With r2SCAN, we obtain for an In atom (with a share of the trapped electrons; neighbours O at 2.11, 2.12, 2.24 and 2.39 Å; nearest metal Ga at 2.65 Å; 3.33 Å from the defect) at interstitial H (charge -1; as a hydroxyl; nearest metals In at 2.4 Å, Ga at 2.4 Å, In at 2.6 Å, In at 2.6 Å and In at 3.1 Å) in a-InGaO (In:Ga = 2:1) (remark: not checked against measurements; a learned potential made the glass; metals trap two of the electrons, and in HSE06 such forms are almost never as stable as charge +1; includes a lasting rearrangement of the glass; without the cell's charged background, about 0.2 eV higher per unit of positive charge; with the core hole its sign may differ) an initial-state indium 1s core-electron binding energy minus its mean value in the film without defects of 0.08 eV and an In 1s binding energy shift in the initial-state approximation, relative to the same atom without the defect of 0.06 eV.
With r2SCAN, we obtain for an In atom (bonded to 6 O; 3.86 Å from the defect) at an O vacancy holding two H (charge 0; as two H on metals; the missing O was bonded to 3 Ga; nearest metals Ga at 1.9 Å, Ga at 2.3 Å, Ga at 2.7 Å, Ga at 3.0 Å and Ga at 3.3 Å) in a-InGaO (In:Ga = 1:2) (remark: not checked against measurements; a learned potential made the glass; includes a lasting rearrangement of the glass; with the core hole its sign may differ) an initial-state indium 1s core-electron binding energy minus its mean value in the film without defects of -0.75 eV and an In 1s binding energy shift in the initial-state approximation, relative to the same atom without the defect of -0.17 eV.